First-principles data

At the r2SCAN+D3(BJ) level, Sn4SbAs2 (101) in I-42m (10.5 Å thin film) shows a WF of 4.46 eV. At the rev-vdW-DF2 level, ZrPdAg (100) in I4mm (8.7 Å thin film) shows a WF of 4.20 eV. According to r²SCAN, Y2Zr2N3 (001) in C2/m (16.6 Å thin film) has a WF of 3.60 eV. According to r2SCAN+SOC, Pt5Ag6 (100) in C2/m (9.1 Å thin film) has a WF of 5.21 eV. According to r²SCAN, the (100) surface of Sc2Ni2Si in Immm (7.8 Å film) has a WF of 3.96 eV. According to vdW-DF3-opt1, the (110) surface of Rh5Pt3 in P4/mmm (9.6 Å film) has a WF of 5.59 eV. According to MS-PBEl, PtAg (10-11) in R-3m (4.8 Å thin film) has a WF of 4.99 eV. At the LDA level, Cd4S3Se (010) in C2/m (9.6 Å thin film) shows a WF of 5.24 eV. At the HSE06 level, the (100) surface of CaRuSn in P4/nmm (6.8 Å film) shows a WF of 3.58 eV. According to r²SCAN, CaPdBi (100) in Pnma (7.4 Å thin film) has a WF of 3.94 eV. At the PBEsol level, In3PAs2 (10-10) in P-3m1 (13.7 Å thin film) shows a WF of 4.52 eV. At the r2SCAN+rVV10 level, the (110) surface of Co3Cu2Al8 in Cmmm (13.1 Å film) shows a WF of 4.32 eV. According to r²SCAN, the (001) surface of Y3Ag8 in C2/m (10.9 Å film) has a WF of 3.98 eV. According to LDA, Zr3TiVN5 (010) in Imm2 (8.9 Å thin film) (remark: not the ground state; doubtful) has a WF of 2.75 eV. At the r²SCAN level, Zn2Al7 (10-10) in P-31m (8.5 Å thin film) shows a WF of 3.90 eV. According to r2SCAN+D3(BJ), a 2D sheet of Pt3TaTeSe7 in Pm (number of layers: 1) (remark: doubtful) has a WF of 4.71 eV. According to r2SCAN+rVV10, the (11-20) surface of HfCu2 in P6/mmm (10.6 Å film) has a WF of 4.37 eV. At the r²SCAN level, a film, in (110) orientation, of BaPdGa (approximately 10 Å thick, indexed in the ordered unit cell, with Ca on the outermost Ba sites) shows a WF of 2.64 eV. According to r2SCAN+SOC, the (100) surface of YTaGe in P4/nmm (6.0 Å film) has a WF of 3.79 eV. According to LDA, a sheet of Ta2MoS5Se in Cm (2 layers) (remark: doubtful) has a WF of 6.09 eV. According to SCAN+rVV10, a film, in (100) orientation, of FePt8 (around 8 Å thick, {110} surface in the parent cubic setting) has a WF of 5.32 eV. According to LDA, Ni4CuAl3 (110) in P4/mmm (10.2 Å thin film) has a WF of 4.93 eV. According to r²SCAN, IrRh2CoAl4 (11-20) in R-3m (6.2 Å thin film) has a WF of 4.94 eV. According to MS-PBEl, Rb2WF4Cl2 (010) in C2/m (12.3 Å thin film) has a WF of 2.49 eV.